We ran PBEsol on Pd₂PtGe₂ in Cmc2₁ and found that its calculated energy band gap is 0.00 eV. When the (10-10) surface of ScPdP in P-62m (22.6 Å film) is calculated with HISS, the WF is 2.66 eV. When Na₂MnSnSe₄ in I-4 is calculated with r2SCAN, the largest local spin magnetic moment μ_spin is 4.404 Bohr magnetons. When Mo₃WSb₆ in Cm is calculated with r2SCAN, the formation energy is 0.08 eV atom⁻¹. When Sn substituting for Mg (8-fold site) in Mg5Zn3 in P63/mcm (1 in 20) is calculated with r2SCAN, the a is 8.024 Å, the unit-cell edge length c is 5.521 Å, the ⟨d⟩ from the doped site to its 8 NNs is 2.843 Å and the per-atom volume change ΔV/V0 is 0.572 %. We ran r2SCAN-L on a Mo_Cu⁰ center in MoNiCu in P-6m2 (36-atom cell) and found that its DOS within ~0.4 eV of EF is 0.593 states/eV per atom. When the (0 1 0) surface of In₂Al₂AsSb₃ in P1 (8.8 Å film) is calculated with optPBE-vdW, the E_vac − E_CBM is 4.05 eV. We ran r2SCAN on a neutral Ga-on-Al antisite in InGa3Al2P6 in C222 (24-atom cell) and found that its calculated maximum bandgap in the neighbourhood of the Fermi energy is 1.872 eV and its calculated HOMO-LUMO energy gap ΔEHL is 1.872 eV.